Computed values

r²SCAN on HSE06 geometries run on wurtzite gallium nitride, Ca_Ga–Cd_Ga pair, charge -1, spin 1/2, about Cs symmetry, nucleus: Ga with 4 N at 1.90 to 1.94 Å, 1.9 Å from the atom with the most spin, mean of 2 alike (remark: the isotropic part lacks core polarization; in a test radical the isotropic part was over 25% off the all-electron value) finished: Fermi contact term for ⁶⁹Ga = -87.7 MHz, ⁶⁹Ga anisotropic hyperfine parameter b (A∥ = a + 2b) = -1.65 MHz